DFT results

| Crystal | Symmetry | System | measured | Functional | Remark | Result |
|---|---|---|---|---|---|---|
| beta-bismuth tetratitanate | - | (001) in-plane biaxial strain of +2% | unstrained Bi2Ti4O11 (monoclinic, C2/c): optical gap = 3.24 eV (powder, UV-Vis diffuse reflectance) | HSE06 | - | calculated VBM–CBM gap 3.57 eV |
| In7N2P4As | R3m, no. 160 | uniaxial strain ∥ [11-20]: -2.25% | - | PET-MAD-S 1.6 (machine-learned potential) | - | lowest zone-centre optic mode frequency (negative when imaginary) 27.65 1/cm |
| TaRhAuMn | I-4m2 | - | - | r²SCAN | - | total magnetic moment per atom 0.00 μB/atom |
| strontium monoselenide | Fm-3m, no. 225 | at the lattice parameters of BaSe | unstrained SrSe (NaCl type, Fm-3m): smallest direct gap = 4.47 eV (single crystal, 2 K, direct gap at X point) | B3PW91 | - | calculated Eg^dir 3.499 eV |
| ScInF4 | C2/c | - | - | PBEsol | - | compression modulus 23 GPa |
| InY2La | Pmm2, no. 25 | - | - | PBEsol | - | formation energy -0.24 eV atom⁻¹ |
| TaLaN2O | Pmc2_1, no. 26 | - | - | r2SCAN+rVV10 | - | formation energy -2.31 eV atom⁻¹ |
| lithium aluminum iodide | I-4, no. 82 | ε_biax = -1.5% in the (100) plane, all other strains zero | - | PET-MAD-S 1.6 (machine-learned potential) | without LO-TO splitting | top zone-centre optical mode 337 1/cm |
| Ca2SbH | P4/nmm | - | - | WC | - | CBM effective mass 0.48 mₑ |
| lithium auride | P4/nmm, no. 129 | SL with (m, n) = (4, 4) | - | vdW-DF2 | - | N(E) within ~0.4 eV of EF 0.338 states/eV per atom |
| MgNiO2 | Pmmm | -4.5% uniaxial strain along [001] | - | HSE06+BSE | - | exciton binding energy (lowest direct state) 3.474 eV |
| InGaSe3 | P63/mmc | - | - | MACE-MPA-0 (machine-learned potential) | without LO-TO splitting | top zone-centre optical mode 234 1/cm |
| In2Ga3Al2Sb7 | R3m | - | - | r²SCAN | - | crystal density 5.179 g/cm³; average nearest-neighbour interatomic distance 2.691 Å; a 4.431 Å; c 76.09 Å; mean Sb-site bond distance (CN = 4) 2.716 Å |
| NbW3C2N2 | Pmm2, no. 25 | at the lattice parameters of Ta3NbC2N2 | - | r2SCAN-L | - | N(E) within ~0.2 eV of EF 0.302 states/eV per atom |
| SnSi5 | I-4m2 | - | - | PBEsol | - | θD^el 467.4 K |
| MgZnO2 | I41/amd | -1.5% biaxial strain in the (001) plane | - | PET-MAD-S 1.6+D3(BJ) (machine-learned potential) | - | mean atomic volume 9.3 Å³ per atom |
| Nb2TaLiO8 | Cm, no. 8 | - | - | SevenNet-0 (machine-learned potential) | - | S-wave velocity of the polycrystalline material 2.796 km/s; θD^el 388.2 K |
| NaBaTa2O6 | P4/mmm | - | - | PBEsol | - | elastic constant C33 418.3 GPa; elastic constant C44 83.28 GPa; νH 0.268; speed of sound (longitudinal, polycrystalline) 6.601 km/s; S-wave velocity of the polycrystalline material 3.715 km/s; θD^el 524.4 K |
| Ga2Ru | Fddd, no. 70 | 4.5 GPa | - | MS2 | - | calculated Eg^dir 1.172 eV |
| RuSrBa2O6 | R-3, no. 148 | - | - | PBEsol | not the ground state | N(E) within ~0.2 eV of EF 0.551 states/eV per atom; spin polarization P close to the Fermi level 89.99 %; elastic constant C11 140.3 GPa; elastic constant C12 110.3 GPa; elastic constant C13 84.11 GPa; elastic constant C33 154.1 GPa |
| TlLuTe2 | R-3m, no. 166 | - | - | PBEsol | - | elastic constant C33 62.61 GPa; elastic constant C44 31.91 GPa; νH 0.245; speed of sound (longitudinal, polycrystalline) 2.861 km/s; S-wave velocity of the polycrystalline material 1.662 km/s; θD^el 172.9 K |
| Cd3PBr2Cl | Pm, no. 6 | - | - | r²SCAN | - | mean atomic volume 32.9 Å³ per atom |
| PdGe2TeS4Se | P1, no. 1 | at the lattice parameters of PdPt2TeS4Se | - | r2SCAN+D3(BJ) | - | average nearest-neighbour interatomic distance 2.448 Å; mean Ge-site bond distance (CN = 6) 2.525 Å |
| Al4AsS3 | I4/mmm, no. 139 | - | - | HSE06 | without LO-TO splitting | top zone-centre optical mode 287 1/cm |